{"compound": "monoclinic CdHg2S2Se", "space_group": "#5", "system": "neutral S-site vacancy (V_S), pure-element reservoirs, 24-atom supercell", "method": "HSE06+D3(BJ)", "remark": "doubtful: it includes the strain energy of another functional's geometry", "formation enthalpy [eV]": 1.89}
{"compound": "RbScIn2Cl6", "space_group": "R3", "system": "neutral In vacancy (site 1 of 2), 30-atom cell, from the pure elements", "method": "PET-OMat-S (machine-learned potential)", "formation enthalpy [eV]": 0.89}
{"compound": "trigonal S4Se6Sn4Zr", "space_group": "#156", "system": "neutral S-site vacancy (V_S) (site 3 of 4), pure-element reservoirs, 45-atom supercell", "method": "DFT (LDA)", "remark": "doubtful: it includes the strain energy of another functional's geometry", "formation enthalpy [eV]": 1.48}
{"compound": "monoclinic Al3GaInP5", "space_group": "#8", "system": "neutral Ga on the Al site (Ga_Al) (site 1 of 3), pure-element reservoirs, 30-atom supercell", "method": "PET-OMat-S (machine-learned potential)", "formation enthalpy [eV]": 0.44}
{"compound": "tetragonal Fe2MnTi3", "space_group": "#123", "system": "neutral Ti-site vacancy (V_Ti) (next to 8 Fe), pure-element reservoirs, 24-atom supercell", "method": "DFT-r2SCAN", "remark": "doubtful", "formation enthalpy [eV]": 4.02}
{"compound": "rhombohedral GeN8Si2Sn3", "space_group": "#160", "system": "neutral Si on the N site (Si_N) (next to 1 Ge), pure-element reservoirs, 28-atom supercell", "method": "PBEsol+D3(BJ)", "remark": "doubtful: it includes the strain energy of another functional's geometry", "formation enthalpy [eV]": 6.87}
{"compound": "rhombohedral PSeYZr", "space_group": "#160", "system": "neutral Y-site vacancy (V_Y), pure-element reservoirs, 28-atom supercell", "method": "DFT-r2SCAN", "formation enthalpy [eV]": 2.97}
{"compound": "trigonal MoS2Te2W", "space_group": "#164", "system": "neutral Te-site vacancy (V_Te) (site 2 of 2), pure-element reservoirs, 48-atom supercell", "method": "optB88-vdW", "remark": "doubtful: it includes the strain energy of another functional's geometry", "formation enthalpy [eV]": 1.53}
{"compound": "trigonal HfS4Se4Sn3", "space_group": "#156", "system": "neutral Sn-site vacancy (V_Sn) (site 2 of 3), pure-element reservoirs, 36-atom supercell", "method": "HSE06+D3(BJ)", "remark": "doubtful: it includes the strain energy of another functional's geometry", "formation enthalpy [eV]": 3.22}
{"compound": "cubic BiCuSn", "space_group": "#216", "system": "neutral Bi on the Cu site (Bi_Cu), pure-element reservoirs, 24-atom supercell", "method": "DFT-PBEsol", "formation enthalpy [eV]": 1.36}
{"compound": "SrTi2O5", "space_group": "C2", "system": "neutral O vacancy (site 5 of 8), 48-atom cell, from the pure elements", "method": "DFT-r2SCAN", "formation enthalpy [eV]": 5.86}
{"compound": "monoclinic As2Ga5InP4", "space_group": "#6", "system": "neutral Ga-site vacancy (V_Ga) (site 1 of 5), pure-element reservoirs, 24-atom supercell", "method": "TPSS", "remark": "doubtful: it includes the strain energy of another functional's geometry", "formation enthalpy [eV]": 3.50}
{"compound": "tetragonal Al2RuSc3", "space_group": "#123", "system": "neutral Sc on the Al site (Sc_Al), pure-element reservoirs, 24-atom supercell", "method": "r²SCAN+SOC", "formation enthalpy [eV]": 1.62}
{"compound": "orthorhombic O3Pd2", "space_group": "#65", "system": "neutral Pd self-interstitial (Pd_i), Pd-rich case, periodic cell with 30 atoms", "method": "SG4", "remark": "doubtful: it includes the strain energy of another functional's geometry", "formation enthalpy [eV]": 2.47}
{"compound": "tetragonal Hf4N5Nb", "space_group": "#87", "system": "neutral N-site vacancy (V_N) (next to 5 Hf and 1 Nb), pure-element reservoirs, 30-atom supercell", "method": "SevenNet-0 (machine-learned potential)", "formation enthalpy [eV]": 2.56}
{"compound": "RbGaP", "space_group": "C2/m", "system": "neutral Ga vacancy, 36-atom cell, from the pure elements", "method": "DFT-HSE06", "remark": "doubtful: it includes the strain energy of another functional's geometry", "formation enthalpy [eV]": 2.74}
{"compound": "ZrNbNiP", "space_group": "P21/m", "system": "neutral Ni-on-Zr antisite, 32-atom cell, from the pure elements", "method": "BEEF-vdW", "remark": "doubtful: it includes the strain energy of another functional's geometry", "formation enthalpy [eV]": 2.33}
{"compound": "triclinic Ag4Al7", "space_group": "#1", "system": "neutral interstitial N atom (N_i), Al-rich case, periodic cell with 33 atoms", "method": "DFT (LDA)", "remark": "doubtful: it includes the strain energy of another functional's geometry", "formation enthalpy [eV]": -1.39}
{"compound": "tetragonal B2LaNRh2", "space_group": "#139", "system": "neutral Rh-site vacancy (V_Rh), pure-element reservoirs, 30-atom supercell", "method": "DFT-HSE06", "remark": "doubtful: it includes the strain energy of another functional's geometry", "formation enthalpy [eV]": 3.56}
{"compound": "Ba2ZnIn3Ga4", "space_group": "P-4m2", "system": "neutral In vacancy (4-fold site), 30-atom cell, from the pure elements", "method": "TM", "remark": "doubtful: it includes the strain energy of another functional's geometry", "formation enthalpy [eV]": 1.47}
{"compound": "rhombohedral BeBr3Cs", "space_group": "#160", "system": "neutral Cs-site vacancy (V_Cs), pure-element reservoirs, 35-atom supercell", "method": "DFT-r2SCAN", "remark": "doubtful: it includes the strain energy of another functional's geometry", "formation enthalpy [eV]": 5.60}
{"compound": "tetragonal As5In8N3", "space_group": "#119", "system": "neutral N-site vacancy (V_N) (site 1 of 2), pure-element reservoirs, 32-atom supercell", "method": "DFT-PBEsol", "formation enthalpy [eV]": 0.27}
{"compound": "Ti2CuSn", "space_group": "P4/mmm", "system": "neutral Sn-on-Ti antisite, 32-atom cell, from the pure elements", "method": "SOGGA11", "remark": "doubtful: it includes the strain energy of another functional's geometry", "formation enthalpy [eV]": 0.87}
{"compound": "tetragonal CrPPd5", "space_group": "#123", "system": "neutral P on the Cr site (P_Cr), pure-element reservoirs, 28-atom supercell", "method": "DFT-PBEsol", "formation enthalpy [eV]": -0.32}